First-principles data

- yttrium gallium aluminum arsenide (Y2Ga2AlAs5) (R3m, no. 160): HSE volume per atom 27.0 A^3/atom
- magnesium zinc oxide (Mg2Zn5O7) (R3m, no. 160): LDA theoretical min. direct gap 1.038 eV
- TiSnS4 (P3m1), -3% biaxial strain in the (0001) plane, other dimensions held: PET-OMat-S+D3(BJ) (machine-learned potential) (remark: without LO-TO splitting) highest phonon wavenumber at q = 0 (without LO–TO splitting) 395 cm^-1
- TiPtAl (P63/mmc), +2.4% uniaxial strain along [11-20]: GGA-PBEsol minimum optical phonon frequency ω_min at the Γ point (imaginary modes negative) 75.09 cm^-1
- KNa2PO4 (I-42m, no. 121): GGA-PBEsol modulus of rigidity (Hill average) 23.72 GPa, E_VRH 61.27 GPa, C11 111.6 GPa, C12 22.17 GPa, C13 38.10 GPa
- beryllium zinc telluride (BeZnTe2) (P-4m2, no. 115): SevenNet-0+D3(BJ) (machine-learned potential) volume per atom 24.8 A^3/atom
- titanium fluoride (TiF) (R-3m, no. 166), P = 6 GPa: HSE06+D3(BJ) density of states within about 0.2 eV of the Fermi energy 0.212 states/eV per atom, average Fermi velocity 1.453 10⁵ m/s
- AgSc3As2Se2 (P-4m2): HSE theoretical min. direct gap 2.295 eV, harmonic average of the effective mass of holes over crystal directions 1.022 mₑ
- SrTiP2O8 (P-3, no. 147): GGA-PBEsol D_calc 3.570 g cm⁻³, mean distance to the closest neighbouring atom 1.672 Å, lattice parameter along the a axis 4.992 Å, lattice parameter c 7.014 Å, average of the 6 shortest interatomic distances from the Ti site 1.929 Å; vs experiment: SrTiP2O8 (C2/c): density = 3.492 g/cm³ (single crystal, 298 K, X-ray density, single-crystal X-ray diffraction)
- intermetallic RuAu3 (Pm-3m, no. 221): BEEF-vdW ΔE_f 0.44 eV per atom
- ordered AgAlS0.5Se1.5 (C2, no. 5), +2.4% [100] uniaxial strain: PET-OMAD-S (machine-learned potential) E_strain 1.771 meV/atom, applied uniaxial stress (σ > 0 for tension) 1.050 GPa
- yttrium silicide (Y2Si) (R-3m, no. 166): PET-OMat-S (machine-learned potential) (remark: without LO-TO splitting) highest phonon wavenumber at q = 0 (without LO–TO splitting) 261 cm^-1
- intermetallic Ti2MoAl (Fm-3m, no. 225): LDA density of states within about 0.2 eV of the Fermi energy 0.710 states/eV per atom, average Fermi velocity 3.203 10⁵ m/s
- calcium oxide (CaO2) (C2/c, no. 15), +3% axial strain along [010] at fixed cross-section: HSE theoretical electronic band gap 5.26 eV
- Zr2SnS2Se4 (P3m1, no. 156), +1.2% [11-20] uniaxial strain: rVV10 minimum optical phonon frequency ω_min at the Γ point (imaginary modes negative) 21.16 cm^-1
- ordered AlP0.25As0.5Sb0.25 (R3m, no. 160), P = 1.5 GPa: HSE12s theoretical electronic band gap 0.92 eV
- magnesium lanthanum copper phosphide (MgLaCuP2) (P3m1, no. 156): OFR2 theoretical min. direct gap 1.281 eV
- PCl3 (P-1): r²SCAN+D3(BJ) volume per atom 27.8 A^3/atom
- ilmenite-type ZnSnO3 (R-3), -3% biaxial strain in the (0001) plane: GGA-PBEsol E_strain 23.44 meV/atom, mean biaxial stress (tension positive) -11.19 GPa
- lead mercury magnesium telluride (PbHg2MgTe4) (I-4, no. 82): TASK (remark: doubtful) effective mass of electrons 0.57 mₑ
- Cs2GeCl5I (I4mm, no. 107), biaxially strained by +1.5% in the (110) plane, cell otherwise fixed: GGA-PBEsol (remark: doubtful) mean high-frequency relative permittivity 3.307, n_avg (long-wavelength limit, mean over directions) 1.819
- α-ThSi2-type LaGe2, +1.5% [001] uniaxial strain: GGA-PBEsol (remark: without LO-TO splitting) highest phonon wavenumber at q = 0 (without LO–TO splitting) 218 cm^-1
- stannite Cu2ZnGeS4, -1.5% biaxial strain parallel to (001): GGA-PBEsol minimum optical phonon frequency ω_min at the Γ point (imaginary modes negative) 80.33 cm^-1
- Sr2CoIrIn4 (Amm2): GGA-PBEsol volume per atom 23.0 A^3/atom
- FePtNi (I4mm), +2.4% biaxial strain in the (110) plane: r²SCAN minimum optical phonon frequency ω_min at the Γ point (imaginary modes negative) 106.1 cm^-1
- Ba2As2O7 (Imma, no. 74): TM theoretical electronic band gap 0.66 eV
- yttrium iridium rhodium carbide (YIrRh2C) (P4/mmm, no. 123): PET-OMat-S (machine-learned potential) volume per atom 14.7 A^3/atom
- BaSrRuCdO6 (Cm, no. 8): r²SCAN net spin moment 0.20 μB per atom
- strontium titanium aluminum oxide (Sr3TiAl2O9) (P-3m1, no. 164): r²SCAN minimum optical phonon frequency ω_min at the Γ point (imaginary modes negative) 132.1 cm^-1
- HfNb2Mo (P4/mmm), +3% shear strain between [001] and [100]: LDA theoretical electronic band gap 0.00 eV
- beryllium mercury magnesium telluride (BeHgMg2Te4) (R3m, no. 160): HSE theoretical electronic band gap 1.67 eV
- intermetallic YPt2Sn (Fm-3m, no. 225): GGA-PBEsol minimum optical phonon frequency ω_min at the Γ point (imaginary modes negative) 41.56 cm^-1